Calculated properties

SnAu₆Ag₂ (Imm2, No. 44) by DFT (PBEsol) -> bulk modulus K 142 GPa
Au₂Pd₅V (I4/mmm, No. 139) by DFT (PBEsol) -> bulk modulus K 202 GPa
Cu₂Au₄Ni (I4/mmm, No. 139) by DFT (PBEsol) -> bulk modulus K 159 GPa
Ru6CuIr2Co6 (Cm) by PET-OMat-S (machine-learned potential) (remark: not the ground state) -> bulk modulus K 210 GPa